DFT results

| Crystal | Functional | Remark | Result |
|---|---|---|---|
| Co(0001) on KBr(110) (rock salt structure) | r2SCAN+rVV10 with HSE06 band edges | - | electron Schottky barrier 2.18 eV |
| tetragonal V5Si3(101)/tetragonal Sr3SiO5(110) stack | r2SCAN+rVV10 with HSE06 band edges | this method failed a lab check: a barrier's change between two metals on one substrate | electron Schottky barrier 2.09 eV; hole Schottky barrier 3.52 eV |
| RhSn2/Ge(001) | r2SCAN with HSE06 band edges | this method failed its lab check | electron Schottky barrier 0.62 eV; hole Schottky barrier 0.03 eV |
| tetragonal Cr5B3(001)/cubic MgSe(100) stack | r2SCAN+rVV10 with HSE06 band edges | this method failed a lab check: a barrier's change between two metals on one substrate | electron Schottky barrier 0.02 eV; hole Schottky barrier 2.51 eV |